rev-vdW-DF2//r2SCAN+rVV10 predicts that the reaction Zr* + 4 F* + 3 SiH4(g) → Zr vacancy + ZrH3F(g) + 3 SiH3F(g) at a top Zr atom (originally bonded to 6 F) on β-ZrF4 (100) surface (surface unit cell of 1.54 nm²) (remark: r2SCAN+rVV10 missed its lab check on which materials etch) has an energy change of the overall reaction per etched atom of 6.26 eV.
rev-vdW-DF2//r2SCAN+rVV10 gives the reaction Al* + 3 F* + CH4(g) → Al vacancy + AlF2(CH3)(g) + HF(g) at a top Al atom (originally bonded to 5 F) on amorphous AlF3 (1.39 nm² cell) (remark: r2SCAN+rVV10 missed its lab check on which materials etch; one site of one small amorphous model) an energy change of the overall reaction per etched atom of 5.36 eV.
rev-vdW-DF2//r2SCAN+rVV10 predicts that the reaction Al* + 3 F* + CH3COOH(g) → Al vacancy + AlF2(CH3COO)(g) + HF(g) at a top Al atom (originally bonded to 3 O and 3 F) on fluorinated α-phase Al2O3(0001) with 15.3 F per square nanometre (surface unit cell of 1.37 nm²) (remark: r2SCAN+rVV10 missed its lab check on which materials etch) has an energy change of the overall reaction per etched atom of 3.60 eV.